DFT results

Within PET-OMAD-S (machine-learned potential), SrZn2AlGe (space group I4mm) is found to have a lowest q = 0 optical phonon frequency ν_opt (minus sign if imaginary) of 65.56 cm^-1. Within hybrid DFT (HSE06), InAl4SbAs4 (space group R3m) (+0.5% equibiaxial strain in (11-20)) is found to have a calculated lowest direct band-gap energy E_dir of 1.263 eV, a total energy per atom referenced to zero strain of 0.552 meV/atom and an average of the two in-plane principal stresses (tension taken as positive) of 0.698 GPa.